Compound, Space group, Method, Remark, Result
rhombohedral Rh₄NiSi₂, No. 166, hybrid DFT (HSE06), -, enthalpy of formation -0.75 eV per atom
TiMoNiAl5, P2, hybrid DFT (HSE06), -, theoretical band gap 0.00 eV
tetragonal Tl₂CdSiS₄, No. 121, MACE-MPA-0 (machine-learned potential), without LO-TO splitting, highest optical phonon frequency at Γ 467 cm⁻¹
rhombohedral Pd₃Te₈, No. 148, DFT (PBEsol), -, density of states N(E) averaged over approximately EF ± 0.4 eV 0.504 states/eV per atom